{"compound": "V₂Cr₂C₃", "space_group": "C2/m", "method": "r2SCAN", "average Bader charge of V [e]": 1.45, "average Bader charge of Cr [e]": 1.02, "average Bader charge of C [e]": -1.65}
{"compound": "NaAgHgCl₄", "space_group": "Imma", "method": "r2SCAN+rVV10", "average Bader charge of Na [e]": 0.88, "average Bader charge of Ag [e]": 0.63, "average Bader charge of Hg [e]": 0.93, "average Bader charge of Cl [e]": -0.61}
{"compound": "Ba₃Pd₄P₄", "space_group": "C2/m", "method": "r2SCAN", "average Bader charge of Ba [e]": 1.29, "average Bader charge of Pd [e]": -0.32, "average Bader charge of P [e]": -0.65}
{"compound": "Pb₂CrF₇", "space_group": "P2₁/c", "method": "r2SCAN+U", "average Bader charge of Pb [e]": 1.65, "average Bader charge of Cr [e]": 2.05, "average Bader charge of F [e]": -0.76}
{"compound": "Cs₃CeY₂Se₆", "space_group": "C2/m", "method": "r2SCAN+rVV10", "average Bader charge of Cs [e]": 0.77, "average Bader charge of Ce [e]": 1.82, "average Bader charge of Y [e]": 1.98, "average Bader charge of Se [e]": -1.35}
{"compound": "La₂Ir₄AuSn₃", "space_group": "P-4m2", "method": "r2SCAN", "average Bader charge of La [e]": 1.68, "average Bader charge of Ir [e]": -1.11, "average Bader charge of Au [e]": -0.52, "average Bader charge of Sn [e]": 0.54}
{"compound": "Ba2Mg", "space_group": "I4/mmm", "method": "r2SCAN", "average Bader charge of Ba [e]": 0.68, "average Bader charge of Mg [e]": -1.36}
{"compound": "Nb₃V₂Mo₃", "space_group": "Immm", "method": "r2SCAN", "average Bader charge of Nb [e]": 0.45, "average Bader charge of V [e]": 0.39, "average Bader charge of Mo [e]": -0.70}